Simulation summary

Crystal & System & Functional & Remark & Result \\
\hline
amorphous HfO$_2$ with a surface OH concentration of 6.7 per nm² & reaction O-H* + Ta(NtBu)(NEt2)3 → O-Ta(NtBu)(NEt2)2* + HNEt2 (first ligand exchange), 1.19 nm² supercell & r2SCAN+rVV10 & one patch of a glass that a learned potential made; other bonds change too & zero-point correction to the reaction energy (from the separated reactants to the separated products) 0.04 eV \\
amorphous SiO$_2$ with a surface F coverage of 4.1 nm⁻² & etch step (*O)3SiF + FNO(g) → (*O)2SiF2 + *ONO (FNO breaking the Si-O back bond), cleavage of the 1.64 Å bond of the Si initially coordinated by F at 1.56 Å and O at 1.61, 1.62 and 1.64 Å, cell area 1.45 nm² & HSE06-D3(BJ)//r2SCAN+rVV10 & one edge is a state of the slab's back; one patch of a glass that a learned potential made; one site of one small amorphous model; the surface is metastable, as it has a lower form & calculated gap of the thin slab with its surface states (before the step) 7.63 eV; highest occupied level of the slab (before the step, relative to vacuum) -9.82 eV; lowest unoccupied level of the slab (before the step, relative to vacuum) -2.19 eV; calculated gap of the thin slab with its surface states (at the transition state) 3.88 eV; calculated gap of the thin slab with its surface states (with the products adsorbed) 4.98 eV \\